DFT results

transition-state theory on rev-vdW-DF2//r2SCAN+rVV10 gives the reaction Ru(tmm)(CO)3 → Ru(tmm)(CO)2* + CO* (Ru(tmm)(CO)3 = tricarbonyl(trimethylenemethane)ruthenium) at a full inhibitor layer of (dimethylamino)trimethylsilane (bound by SiMe3(NMe2) → SiC5H14N* + ½ H2; 2.0 per nm²) on bare cobalt(0001) (1.47 nm² supercell, gas pressure 10 Pa) (remark: not checked against measurements; from a constrained structure, not a true saddle; the inhibitors move aside, over an unknown barrier; the top may be a constrained point on the way into the layer; with estimated vibrations) a log10 of net reaction events per site per second at 150 °C, disregarding competing reactions of -0.6, a log10 of net reaction events per site per second at 250 °C, disregarding competing reactions of -0.9 and a log10 of net reaction events per site per second at 350 °C, disregarding competing reactions of -1.0. a collision-limit estimate on r2SCAN-D4//PBE0-D3(BJ) gives the gas-phase reaction SiH3(CH2SiMe3) → SiH3 + CH2SiMe3 (remark: not checked against measurements) an upper limit of log10 k∞ (k∞ in s⁻¹) at 200 °C of -18.2, an upper limit of log10 k∞ (k∞ in s⁻¹) at 300 °C of -11.6 and an upper limit of log10 k∞ (k∞ in s⁻¹) at 400 °C of -7.1. r2SCAN with semicore states predicts that an O atom (bonded to 2 Ga and 1 Zn at 1.84 to 2.08 Å) in amorphous InGaZnO4 generated with a cooling rate of 270 K/ps (no defects, quench #6) (remark: such values missed their lab check; a learned potential made the glass; the sign means little, as η is near 1) has a NQCC C_Q for ¹⁷O of -3.96 MHz. rev-vdW-DF2 gives an adlayer of Al(CH3) on Ir(211) (1.09 nm² cell) an electron work function at a surface coverage of 9.1 nm⁻² of 4.39 eV, an average Bader charge per adsorbate at a coverage of 9.1 nm⁻² of 1.33 e, an electron work function at a surface coverage of 11.0 nm⁻² of 4.26 eV and an average Bader charge per adsorbate at a coverage of 11.0 nm⁻² of 1.34 e. transition-state theory on RPBE//r2SCAN+rVV10 predicts that the etch step (*Si)2SiCl2 + F2(g) → (*Si)SiCl2F + *SiF (F2 breaking the Si-Si back bond; once the site has reacted with 1 Cl2) on (111) surface of silicon with one Cl atop every top-layer Si atom (1.15 nm² surface cell) (remark: r2SCAN+rVV10 missed its lab check on barriers; a lower path may exist; a structure isn't fully relaxed; an adsorbed atom starts beneath the surface; includes the strain of a crowded layer) has a log10(rate/s⁻¹) per free site, from the gas at 1 Torr and 25 °C of -10.6, a log10(rate/s⁻¹) per free site, from the gas at 1 Torr and 250 °C of -4.5 and a log10(rate/s⁻¹) per free site, from the gas at 1 Torr and 600 °C of -1.1. ωB97M-V//ωB97X-D3(BJ) predicts that gaseous SiCl(OEt) (name: chloro(ethoxo)silicon) (remark: not checked against measurements) has a vertical IP of 9.69 eV, an adiabatic ionisation energy of 9.02 eV, an adiabatic electron affinity of 0.32 eV and a vertical detachment energy of the anion of 0.77 eV. PBE0-D3(BJ)//ωB97X-D3(BJ) gives the gas-phase dissociative electron attachment e⁻ + Ni(OH)2 → Ni(OH) + OH⁻ (remark: not checked against measurements) a thermochemical onset at 0 K of 2.46 eV. HSE06 ΔSCF on r2SCAN geometries predicts that a Zn atom (neighbours O at 1.95, 1.98, 1.99 and 2.48 Å; H at 1.77 Å; nearest metal Zn at 2.89 Å; 1.77 Å from the defect) at interstitial H (charge -1; as H on metal; nearest metals Zn at 1.8 Å, In at 1.9 Å, Zn at 2.5 Å, In at 2.7 Å and Ga at 3.3 Å) in amorphous 3:1:2 indium-gallium-zinc oxide (remark: not checked against measurements; a learned potential made the glass; usually not the lowest form at this charge; includes a lasting rearrangement of the glass; without the cell's charged background, about 0.2 eV higher per unit of positive charge) has a Zn 2p XPS binding energy shift vs. the mean over Zn atoms in the defect-free film of 0.06 eV.